First-principles data

* Ti3BO (Cmcm): r2SCAN O quadrupolar coupling magnitude 1.06 MHz, highest nuclear quadrupole resonance frequency of oxygen 0.281 MHz